Compound  Space group  Case  Theory  Remark  Surface energy [J/m2]
(110)-oriented In$_2$SbBi surface  I-42d  thickness t = 9.4 Å  DFT-r2SCAN  -  0.38
(0001)-oriented Sn$_6$PtSr$_2$ surface  P-3m1  thickness t = 12.0 Å  DFT-r2SCAN  -  0.68
(100)-oriented GaAu$_5$Ba$_2$ surface  I4mm  thickness t = 16.3 Å  optB88-vdW  doubtful: it includes the strain energy of another functional's geometry  0.77
Hf3PTe3  P21/m  (010) surface, 9.6 Å film  DFT-PBEsol  -  1.10
(11-20)-oriented InCuAgPd$_2$ surface  R3m  thickness t = 7.2 Å  PET-OMAD-S (machine-learned potential)  -  1.07
(11-20)-oriented ZnNiPd$_2$Sc$_4$ surface  R-3m  thickness t = 6.9 Å  PET-OMat-S (machine-learned potential)  -  1.11
(0001)-oriented Mn surface  P6$_3$/mmc  thickness t = 15.9 Å  PET-MAD-S 1.6 (machine-learned potential)  -  3.11
(100)-oriented AlGa$_4$N$_3$P$_2$ surface  C2  thickness t = 15.4 Å  DFT-PBEsol  -  1.99
(001)-oriented Pt$_3$Hf$_2$ surface  I4/mmm  thickness t = 7.3 Å  DFT-HSE06  doubtful: it includes the strain energy of another functional's geometry  2.20
(11-20)-oriented Hf$_2$PSe surface  R3m  thickness t = 7.2 Å  r²SCAN+rVV10  doubtful: it includes the strain energy of another functional's geometry  1.54
LaNi2Ga  R-3m  (10-10) surface, 12.0 Å film  SevenNet-l3i5 (machine-learned potential)  -  1.21
C54 TiSi2  Fddd  (110) surface, 4.1 Å film  PET-OMat-S (machine-learned potential)  -  1.97
(10-10)-oriented Cu$_3$Sc$_3$SiGe$_2$ surface  P-62m  thickness t = 11.1 Å  PET-OMAD-S (machine-learned potential)  -  1.77
(110)-oriented AlLiRb$_2$H$_6$ surface  Fm-3m  thickness t = 11.3 Å  DFT-HSE06  -  0.33
HgSnS  P3m1  (11-20) surface, 9.9 Å film  DFT-PBEsol  doubtful: the reference from which the result counts may be unsound  0.20
(100)-oriented Ru$_2$CeP$_2$ surface  I4/mmm  thickness t = 6.0 Å  SevenNet-l3i5 (machine-learned potential)  doubtful: the cell's symmetry or starting geometry may have kept it from a lower structure  1.58
NpOS  P4/nmm  (100) surface, 7.5 Å film  DFT-r2SCAN  doubtful: it includes the strain energy of another functional's geometry  0.72
V2CoPd  P4/mmm  (110) surface, 7.4 Å film  DFT (LDA)  doubtful: it includes the strain energy of another functional's geometry  2.72
HfCoSi  P4/nmm  (100) surface, 7.4 Å film  SevenNet-l3i5 (machine-learned potential)  -  2.09
V5Ir  Cmmm  (010) surface, 18.7 Å film  DFT-HSE06  doubtful: it includes the strain energy of another functional's geometry  3.42
(11-20)-oriented IrKF$_6$ surface  R-3m  thickness t = 7.6 Å  r²SCAN+rVV10  doubtful: it includes the strain energy of another functional's geometry  0.18
(010)-oriented ordered BaSn$_{0.5}$Ge$_{0.5}$ surface  Amm2  thickness t = 5.2 Å  DFT-HSE06  doubtful: it includes the strain energy of another functional's geometry  0.57
(100)-oriented CdSr$_2$As$_2$ surface  Cmc2$_1$  thickness t = 8.8 Å  SevenNet-l3i5 (machine-learned potential)  -  0.71
(0001)-oriented SnPd$_2$Ti$_2$ surface  R-3m  thickness t = 9.5 Å  PET-OMat-S (machine-learned potential)  -  1.65